PET-OMat-S (machine-learned potential) gives TaNiP [Pnma] a formation energy of -0.78 eV per atom.

optB88-vdW predicts that orthorhombic Au7Cu2In2 [Immm] (remark: doubtful: it includes the strain energy of another functional's geometry) has a formation energy of -0.03 eV per atom.

DFT (PBEsol) predicts that trigonal CsTlCd2Sb2 [P-3m1] has a formation energy of -0.20 eV per atom.

DFT (PBEsol) gives monoclinic PbHgSSe [Cm] a formation energy of -0.32 eV per atom.

PET-OMat-S (machine-learned potential) predicts that FeCoAl [P3m1] has a formation energy of -0.36 eV per atom.

r2SCAN meta-GGA predicts that monoclinic CuNb2O6 [C2/m] (remark: not the ground state) has a formation energy of -2.37 eV per atom.

vdW-DF-cx predicts that rhombohedral CsCl3 [R-3m] (remark: doubtful: it relaxed to a cell whose proportions differ from the given one's by over 8%) has a formation energy of -1.33 eV per atom.

MACE-MPA-0 (machine-learned potential) predicts that orthorhombic Ba2C3 [Pnnm] (remark: doubtful) has a formation energy of -0.04 eV per atom.